Si0.5Ge0.5(001) channel strained to Si with HfO2/SiO2 as gate dielectric, Si dangling bond (backed by one Ge, one O and one Si) with P in place of the Si (charge 0; 0.5 Å into the Si0.5Ge0.5 from the Si0.5Ge0.5/SiO2 interface at the channel's upper face; nearest its centre are P at 0.0 Å, O at 1.7 Å and Si at 2.3 Å) in a stack
functional: PBEsol on HSE06 geometries
remark: atoms' shifts narrowly missed their lab check; one small model of the interface; the alloy is an ordered stand-in
change in Si 2p binding energy on introducing the defect (initial-state model, 2-atom average for the higher-valued of 2 kinds of site 3.9 Å from the defect centre): 0.04 eV

Al2O3 on (001) silicon, interstitial H (charge -1; 0.9 Å into the Si from the interface; nearest its centre are H at 0.0 Å, Si at 1.5 Å and O at 2.4 Å) in a stack
functional: PBEsol on HSE06 geometries
remark: atoms' shifts narrowly missed their lab check; one small model of the interface
change in initial-state Si 2p binding energy caused by the defect at one atom 1.5 Å from its centre: -1.11 eV
change in initial-state O 1s binding energy caused by the defect at one atom 2.4 Å from its centre: -0.65 eV
change in initial-state O 1s binding energy caused by the defect at one atom 2.5 Å from its centre: -0.25 eV
change in initial-state Si 2p binding energy caused by the defect at one atom 2.5 Å from its centre: -0.19 eV
change in initial-state Al 2p binding energy caused by the defect at one atom 2.7 Å from its centre: -0.04 eV
change in initial-state Si 2p binding energy caused by the defect at one atom 2.7 Å from its centre: -0.42 eV

SiO2 on (110)-oriented Si0.75Ge0.25 strained to match the silicon lattice, interstitial H (charge -1; 0.1 Å into the Si0.75Ge0.25 from the interface; nearest its centre are H at 0.0 Å, Si at 1.5 Å and O at 2.3 Å) in a stack
functional: PBEsol on HSE06 geometries
remark: atoms' shifts narrowly missed their lab check; one small model of the interface
change in initial-state Si 2p binding energy caused by the defect at one atom 3.2 Å from its centre: -0.40 eV
change in initial-state O 1s binding energy caused by the defect at one atom 3.2 Å from its centre: -0.25 eV
change in initial-state O 1s binding energy caused by the defect at one atom 3.3 Å from its centre: -0.22 eV
initial-state ΔBE(Si 2p) due to the defect (single atom, lower ΔBE of 2 site types 3.4 Å from defect center): -0.62 eV
defect-induced initial-state Si 2p binding-energy shift for one atom 3.4 Å from the defect center (higher-valued of 2 site types at that distance): -0.21 eV
change in initial-state O 1s binding energy caused by the defect at one atom 3.6 Å from its centre: -0.33 eV

Si4O5N2 on (001) silicon, Si dangling bond (backed by two N and one O) with added OH (charge 0; 4.2 Å into the amorphous Si4O5N2 from the interface; nearest its centre are O at 0.5 Å, H at 1.0 Å and Si at 1.3 Å) in a stack
functional: PBEsol on HSE06 geometries
remark: atoms' shifts narrowly missed their lab check; one small model of the interface
change in initial-state Si 2p binding energy caused by the defect at one atom 4.0 Å from its centre: 0.00 eV

4H-SiC substrate with its polar faces covered by nitrided SiO2, interstitial H (charge 0; spin moment 1 μB; 1.1 Å into the amorphous SiO2 from the interface at the Si face (0001) of 4H-SiC; nearest its centre are H at 0.0 Å, C at 1.1 Å and H at 1.8 Å) in a stack
functional: PBEsol on HSE06 geometries
remark: atoms' shifts narrowly missed their lab check; one small model of the interface
change in initial-state Si 2p binding energy caused by the defect at one atom 3.3 Å from its centre: -0.01 eV
change in initial-state N 1s binding energy caused by the defect at one atom 3.6 Å from its centre: 0.04 eV
change in initial-state O 1s binding energy caused by the defect at one atom 3.6 Å from its centre: 0.01 eV
mean initial-state O 1s core-electron binding energy shift (ΔCEBE) induced by the defect on 2 atoms lying 3.7 Å from its centre: -0.01 eV
change in initial-state C 1s binding energy caused by the defect at one atom 3.8 Å from its centre: 0.07 eV
change in initial-state O 1s binding energy caused by the defect at one atom 3.8 Å from its centre: -0.01 eV

heteroepitaxial Si0.5Ge0.5 on Si(001) constrained to the substrate's in-plane lattice constant, Ge vacancy (charge -1; spin moment 1 μB; 4.9 Å into the Si0.5Ge0.5 from the interface; nearest its centre are Si at 2.0 Å, Ge at 2.0 Å and Ge at 2.0 Å) in a stack
functional: PBEsol on HSE06 geometries
remark: atoms' shifts narrowly missed their lab check; one small model of the interface
change in initial-state Si 2p binding energy caused by the defect at one atom 2.0 Å from its centre: 0.30 eV
initial-state ΔBE(Ge 2p) due to the defect (single atom, lower ΔBE of 2 site types 2.0 Å from defect center): -0.52 eV
defect-induced initial-state Ge 2p binding-energy shift for one atom 2.0 Å from the defect center (higher-valued of 2 site types at that distance): -0.10 eV
change in initial-state Si 2p binding energy caused by the defect at one atom 2.1 Å from its centre: -0.31 eV
mean initial-state Ge 2p core-electron binding energy shift (ΔCEBE) induced by the defect on 2 atoms lying 3.5 Å from its centre: -0.05 eV
mean initial-state Si 2p core-electron binding energy shift (ΔCEBE) induced by the defect on 2 atoms lying 3.7 Å from its centre: -0.11 eV